DFT-PBEsol predicts that Bi2Si3O9 (space group P63/m, hexagonal) has a length of lattice vector a of 6.804 angstrom and a c lattice constant of 9.593 angstrom. DFT-r2SCAN gives a substitutional manganese impurity at the molybdenum site (MnMo) in scheelite-type BaMoO4 (space group I41/a, tetragonal) (substitution level 1/4) a length of lattice vector a of 5.554 angstrom, a c lattice constant of 12.86 angstrom, an average distance from the impurity site to the 4 nearest atoms of 1.644 angstrom and a volume change per atom of -1.351 %. DFT-r2SCAN predicts that a substitutional silver impurity at the magnesium site (AgMg) in half-Heusler MgCuSb (doped with 25% silver) has a length of lattice vector a of 6.180 angstrom, an average distance from the impurity site to the 4 nearest atoms of 2.676 angstrom and a volume change per atom of -0.296 %. r2SCAN+D3(BJ) predicts that a substitutional arsenic impurity at the tellurium site (AsTe) (site 1 of 4) in ZrSeTe (space group Cm, monoclinic) (substitution level 1/12) has a length of lattice vector a of 14.65 angstrom, a cell parameter along the b axis of 3.860 angstrom, a c lattice constant of 13.48 angstrom, an average distance from the impurity site to the 3 nearest atoms of 2.639 angstrom and a volume change per atom of -1.619 %. DFT-PBEsol predicts that a (110)-cut slab of CsH2N (~10 Å thick, indexed on the ordered crystal's axes) has a length of lattice vector a of 6.551 angstrom, a cell parameter along the b axis of 6.617 angstrom and an out-of-plane distance between the outermost atoms of 8.584 angstrom. DFT-r2SCAN gives a substitutional sulfur impurity at the arsenic site (SAs) in AlB2PAs2 (space group Imm2, orthorhombic) (substitution level 1/18) a length of lattice vector a of 3.520 angstrom, a cell parameter along the b axis of 10.52 angstrom, a c lattice constant of 5.092 angstrom, an average distance from the impurity site to the 3 nearest atoms of 2.162 angstrom and a volume change per atom of -0.409 %. DFT-r2SCAN predicts that Zr3N (space group R-3c) has a length of lattice vector a of 5.671 angstrom, a c lattice constant of 15.73 angstrom, a density ρ of 6.544 g/cm³, a mean nearest-neighbor separation of 2.266 angstrom and a minimum distance between any two atoms of 2.266 angstrom. r2SCAN+rVV10 gives Ta2WSe2Te4 (space group P3m1, trigonal) a length of lattice vector a of 3.541 angstrom and a c lattice constant of 21.32 angstrom. DFT-PBEsol predicts that a substitutional boron impurity at the phosphorus site (BP) (site 1 of 3) in Zr2Co12P7 (space group P-6, hexagonal) (substitution level 1/14) has a length of lattice vector a of 8.745 angstrom, a c lattice constant of 3.515 angstrom, an average distance from the impurity site to the 3 nearest atoms of 2.008 angstrom and a volume change per atom of -1.029 %. DFT-r2SCAN predicts that Pt2Zn3Ge2 (space group P63/mmc) has a length of lattice vector a of 4.209 angstrom and a c lattice constant of 15.09 angstrom. DFT-HSE06 predicts that a sheet of HfS2Br2 has a length of lattice vector a of 6.767 angstrom, a cell parameter along the b axis of 11.97 angstrom and an out-of-plane distance between the outermost atoms of 3.937 angstrom. DFT-r2SCAN predicts that In2AlP2As (space group P3m1, trigonal) has a length of lattice vector a of 4.116 angstrom and a c lattice constant of 20.25 angstrom. DFT-HSE06 gives SrAgAuSnSe4 (space group C2, monoclinic) a length of lattice vector a of 10.40 angstrom, a cell parameter along the b axis of 7.969 angstrom, a c lattice constant of 7.024 angstrom, a density ρ of 5.984 g/cm³, a mean nearest-neighbor separation of 2.580 angstrom and an average distance between Sr and its 8 nearest neighbours of 3.452 angstrom. DFT-r2SCAN gives a substitutional tantalum impurity at the scandium site (TaSc) in CaScTiPt2 (space group I-4m2, tetragonal) (substitution level 1/5) a length of lattice vector a of 4.427 angstrom, a c lattice constant of 10.77 angstrom, an average distance from the impurity site to the 4 nearest atoms of 2.529 angstrom and a volume change per atom of -0.440 %. DFT-r2SCAN gives Cl substituting for Se in Hg4S2SeTe (space group Pmm2) (1 in 4) a length of lattice vector a of 4.372 angstrom, a cell parameter along the b axis of 8.692 angstrom, a c lattice constant of 6.205 angstrom, an average distance from the impurity site to the 4 nearest atoms of 2.923 angstrom and a volume change per atom of 1.248 %. DFT-HSE06 predicts that a substitutional iron impurity at the germanium site (FeGe) in phenacite-type Ge3N4 (substitution level 1/18) has a length of lattice vector a of 8.038 angstrom, a c lattice constant of 3.086 angstrom, an average distance from the impurity site to the 4 nearest atoms of 1.858 angstrom and a volume change per atom of 0.304 %.